Calculated properties

At the SG4 level, ThFe2Ge2 [I4/mmm] shows a density of states within about 0.4 eV of the Fermi level of 0.800 states/eV per atom.